DFT results

According to r2SCAN+rVV10, Bi2CaLiI (P4/nmm) has a total magnetic moment per atom of 0.00 μ_B/atom.